Computed values

- monoclinic Sn3HfO8 (P2), Cu_{i}^{0}, 24-atom cell, chemical potentials of the pure elements: HSE06 (remark: doubtful: it includes the strain energy of another functional's geometry) E_form 4.35 eV
- hexagonal Ni6Pt2LaCaB2 (P6/mmm), B_{Pt}^{0}, 36 atoms per supercell: HSE06 average DOS within approximately ±0.4 eV of the Fermi level 0.278 states/eV per atom
- RhIr2Mg6, slab model of the (0001) surface, approximately 8 Å thick, indexed in the ordered unit cell, with In on the outermost Mg sites: HISS (remark: doubtful) vacuum work function 3.45 eV
- (11-20) trigonal BiInCsH surface (P3m1), t_film = 7.1 Å: MVS ionisation energy 3.81 eV
- tetragonal GaNiV (I4mm): GGA-PBEsol average DOS within approximately ±0.2 eV of the Fermi level 0.690 states/eV per atom, average electron speed at the Fermi level 2.812 10⁵ m/s, Voigt–Reuss–Hill shear modulus 80.80 GPa, Young's modulus E in the Hill approximation 212.0 GPa, c11 267.8 GPa, c12 128.0 GPa
- hexagonal Ga2Rh3Ca (P6/mmm), H_{i}^{0}, 36 atoms per supercell: HSE06 average DOS within approximately ±0.4 eV of the Fermi level 0.371 states/eV per atom
- (001) orthorhombic Al2NiLu surface (Cmcm), t_film = 6.8 Å: GGA-PBEsol vacuum work function 3.99 eV
- Sc3Rh4Cu (R-3m): r2SCAN+SOC average DOS within approximately ±0.2 eV of the Fermi level 0.391 states/eV per atom
- cubic Ga7Ag (Fm-3m), v_{Ag}^{0}, 32-site supercell, μ_Ga at the Ga-rich limit: GGA-PBEsol (remark: doubtful) E_form 0.34 eV
- KMnCl3 (I4/mcm), Br substituting for Cl (2-fold site), 1 in 24: mBEEF cell spin magnetic moment 0.000 μ_B, maximum local spin moment 4.543 μ_B
- Lu2Zr2O7 (C2/m): GGA-PBEsol conduction-band effective mass 0.49 m₀
- (100) orthorhombic GaNiV4 surface (Cmmm), t_film = 5.9 Å: r2SCAN+rVV10 vacuum work function 4.62 eV